formula	system	functional	remark	stable charge state in the p-type limit (E<sub>F</sub> at the top of the 4H-SiC valence band) [e]	equilibrium charge state at E<sub>F</sub> = E<sub>C</sub> in 4H-SiC [e]
O_i near the SiO<sub>2</sub>/4H-SiC interface, polar (0001) and (000-1) faces	2.0 Å into the amorphous SiO2 from interface 2, the C face, (000-1), of 4H-SiC against SiO2, bonded to 1 O + 1 Si at charge 0, bonded to 2 Si at charge -2	r²SCAN	one site in one model; shallow levels aren't counted; its rebonding leaves an atom further out short of a bond; its depth differs with its charge	0.00	-2